Calculated properties

DFT (PBEsol) gives V₃CoNi₂Si₃ (P3m1, No. 156) a D(E) averaged from about 0.2 eV below to about 0.2 eV above E_F of 0.864 states/eV per atom, a polycrystalline shear modulus in the Voigt-Reuss-Hill approximation of 50.91 GPa, a Hill-averaged Young's modulus of 139.7 GPa, an elastic modulus C11 of 247.6 GPa, an elastic modulus C12 of 157.5 GPa and an elastic modulus C13 of 136.1 GPa.

HSE06 hybrid DFT predicts that the (100) surface of TiNbSi₄ (C2/m, No. 12) (6.8 Å film) has a D(E) averaged from about 0.2 eV below to about 0.2 eV above E_F of 0.402 states/eV per atom.

TASK gives the (010) surface of Cr2B (Fddd) (5.5 Å film) a D(E) averaged from about 0.2 eV below to about 0.2 eV above E_F of 0.692 states/eV per atom.

HSE06 hybrid DFT gives the (110) surface of YAg₂In (Fm-3m, No. 225) (7.3 Å film) a D(E) averaged from about 0.2 eV below to about 0.2 eV above E_F of 0.470 states/eV per atom.

BEEF-vdW gives the (10-10) surface of LaScPt₂Ge₂ (P-3m1, No. 164) (15.1 Å film) a D(E) averaged from about 0.2 eV below to about 0.2 eV above E_F of 0.568 states/eV per atom.

DFT (PBEsol) predicts that InAu3Sn (Pmmn) has a D(E) averaged from about 0.2 eV below to about 0.2 eV above E_F of 0.447 states/eV per atom.

DFT (PBEsol) gives the (10-10) surface of WTi₂O₆ (P-31m, No. 162) (8.6 Å film) a D(E) averaged from about 0.2 eV below to about 0.2 eV above E_F of 0.563 states/eV per atom, a spin polarization near E_F of 22.72 % and a largest local spin magnetic moment μ_spin of 0.435 Bohr magnetons.

r2SCAN meta-GGA predicts that Fe (P6/mmm, No. 191) (remark: doubtful: it relaxed to a cell whose proportions differ from the given one's by over 8%) has a D(E) averaged from about 0.2 eV below to about 0.2 eV above E_F of 0.655 states/eV per atom, an average Fermi velocity of 4.585 10⁵ m/s, a spin polarization near E_F of -59.56 % and a largest local spin magnetic moment μ_spin of 2.974 Bohr magnetons. In experiments on Fe (γ, Fm-3m), the ordered moment is 0.7 μB (for Fe, neutron diffraction).

r2SCAN+rVV10 predicts that Ru2Co5 (R-3m) has a D(E) averaged from about 0.2 eV below to about 0.2 eV above E_F of 0.932 states/eV per atom, a spin polarization near E_F of -42.11 % and a largest local spin magnetic moment μ_spin of 1.980 Bohr magnetons.

r2SCAN meta-GGA predicts that the (100) surface of SrPdP (I4₁md, No. 109) (6.3 Å film) has a D(E) averaged from about 0.2 eV below to about 0.2 eV above E_F of 0.695 states/eV per atom.

DFT-LDA gives the (110) surface of CoNi₂Cu (P4/mmm, No. 123) (3.5 Å film) a D(E) averaged from about 0.2 eV below to about 0.2 eV above E_F of 1.272 states/eV per atom, a spin polarization near E_F of -69.33 % and a largest local spin magnetic moment μ_spin of 1.794 Bohr magnetons.

HISS predicts that the (110) surface of IrCoGa₂ (P4/mmm, No. 123) (4.2 Å film) has a D(E) averaged from about 0.2 eV below to about 0.2 eV above E_F of 0.337 states/eV per atom, a spin polarization near E_F of -19.27 % and a largest local spin magnetic moment μ_spin of 1.819 Bohr magnetons.

HSE06 hybrid DFT predicts that a (11-20) film of Mo₂C (about 10 Å thick, with W for the outermost Mo) has a D(E) averaged from about 0.2 eV below to about 0.2 eV above E_F of 0.521 states/eV per atom.

vdW-DF-C09 gives the (100) surface of SrMnIrP₂ (I-4m2, No. 119) (7.9 Å film) a D(E) averaged from about 0.2 eV below to about 0.2 eV above E_F of 0.578 states/eV per atom, a spin polarization near E_F of -45.28 % and a largest local spin magnetic moment μ_spin of 2.582 Bohr magnetons.

r2SCAN meta-GGA gives the (11-20) surface of MgLaPd₂ (R-3m, No. 166) (9.0 Å film) a D(E) averaged from about 0.2 eV below to about 0.2 eV above E_F of 0.565 states/eV per atom.

DFT (PBEsol) gives the (10-10) surface of AlTiSiN (P6₃mc, No. 186) (7.4 Å film) (remark: doubtful: the cells may differ in a second way, such as a distortion that only some of them made, so their differences needn't come from the stated change) a D(E) averaged from about 0.2 eV below to about 0.2 eV above E_F of 0.649 states/eV per atom.

DFT (PBEsol) predicts that the (101) surface of Ni₂AuSn (I4/mmm, No. 139) (13.2 Å film) has a D(E) averaged from about 0.2 eV below to about 0.2 eV above E_F of 0.584 states/eV per atom.

HSE06 hybrid DFT gives W₂Pt₃Pd (Pmm2, No. 25) a D(E) averaged from about 0.2 eV below to about 0.2 eV above E_F of 0.420 states/eV per atom.

HSE06 hybrid DFT predicts that the (100) surface of YOs₂Si₂ (I4/mmm, No. 139) (8.2 Å film) has a D(E) averaged from about 0.2 eV below to about 0.2 eV above E_F of 0.534 states/eV per atom.

DFT (PBEsol) predicts that Au₅Sn₄ (I4/m, No. 87) has a D(E) averaged from about 0.2 eV below to about 0.2 eV above E_F of 0.420 states/eV per atom, an elastic modulus C11 of 69.60 GPa, an elastic modulus C12 of 73.25 GPa, an elastic modulus C13 of 63.89 GPa, an elastic modulus C33 of 75.81 GPa and an elastic modulus C44 of 16.40 GPa.

WC gives the (110) surface of Ni2AuCu (P4mm) (5.7 Å film) a D(E) averaged from about 0.2 eV below to about 0.2 eV above E_F of 1.317 states/eV per atom, a spin polarization near E_F of -74.75 % and a largest local spin magnetic moment μ_spin of 0.625 Bohr magnetons.

DFT (PBEsol) gives the (10-11) surface of anti-CdCl2-type Y₂C (12.2 Å film) a D(E) averaged from about 0.2 eV below to about 0.2 eV above E_F of 0.987 states/eV per atom.

r2SCAN meta-GGA gives the (110) surface of Pd₂Au₂Ag₃ (C2/m, No. 12) (7.3 Å film) a D(E) averaged from about 0.2 eV below to about 0.2 eV above E_F of 0.331 states/eV per atom.

vdW-DF3-opt1 gives the (100) surface of Au2SnBi (Pmmn) (11.0 Å film) (remark: doubtful) a D(E) averaged from about 0.2 eV below to about 0.2 eV above E_F of 0.427 states/eV per atom.